First-principles data

amorphous multicomponent oxide with In, Ga and Zn cations in a mole ratio of 2:1:3, Zn atom (neighbours O at 1.94, 1.94, 1.98, 2.05 and 2.50 Å; nearest metal Ga at 2.78 Å), pristine structure from quench run 4; LAK ΔSCF on r²SCAN geometries (remark: not checked against measurements; a learned potential made the glass); zinc 2p core-level binding energy minus its mean value in the film without defects: 0.01 eV
gallium zinc oxide (amorphous, 1 Ga per 5 Zn), nearest metal to an H on metal at interstitial H (charge -1); LAK ΔSCF on r²SCAN geometries (remark: not checked against measurements; a learned potential made the glass; without the cell's charged background, about 0.2 eV higher per unit of positive charge; some sites include a lasting rearrangement of the glass; most sites probably have a lower form); average Zn 2p binding energy shift for 26 sites occupied by Zn, with respect to the Zn average in the defect-free film: 0.01 eV; Zn 2p XPS binding-energy shift from the element's average in the defect-free film (lowest of 26 sites occupied by Zn): -0.46 eV; ΔBE(Zn 2p) relative to the Zn mean in the defect-free film (max of 26 Zn sites): 0.49 eV; ΔBE(Zn 2p) vs. the defect-free film's Zn mean, avg. of the 23 sites bonded to 3 O + 1 H: 0.05 eV; ΔBE(Zn 2p) vs. the defect-free film's Zn mean, avg. of the 3 sites bonded to 4 O + 1 H: -0.35 eV
amorphous multicomponent oxide with In, Ga and Zn cations in a mole ratio of 1:1:4, Zn atom (neighbours O at 1.98, 1.98 and 1.99 Å; H at 1.59 Å; nearest metal Zn at 2.95 Å; 1.59 Å from the defect) at an O vacancy holding one H (charge -1; as H on metal; the missing O was bonded to 1 Ga and 2 Zn; nearest metals Zn at 1.4 Å, Ga at 1.8 Å, Zn at 2.0 Å, Zn at 3.4 Å and In at 3.6 Å); LAK ΔSCF on r²SCAN geometries (remark: not checked against measurements; a learned potential made the glass; it may ionize in a larger cell; metals trap two of the electrons, and in HSE06 such forms are almost never as stable as charge +1; without the cell's charged background, about 0.2 eV higher per unit of positive charge); zinc 2p core-level binding energy minus its mean value in the film without defects: -0.54 eV
amorphous multicomponent oxide with In, Ga and Zn cations in a mole ratio of 1:3:2, nearest metal to an H on metal at an O vacancy holding one H (charge -1; with two electrons trapped on metals); r²SCAN ΔSCF (remark: not checked against measurements; a learned potential made the glass; without the cell's charged background, about 0.2 eV higher per unit of positive charge; some sites may ionize in a larger cell; some sites aren't minima in HSE06; some sites include a lasting rearrangement of the glass; most sites are probably less stable than at charge +1); average Zn 2p binding energy shift for 9 sites occupied by Zn, with respect to the Zn average in the defect-free film: -0.01 eV; Zn 2p XPS binding-energy shift from the element's average in the defect-free film (lowest of 9 sites occupied by Zn): -0.33 eV; ΔBE(Zn 2p) relative to the Zn mean in the defect-free film (max of 9 Zn sites): 0.44 eV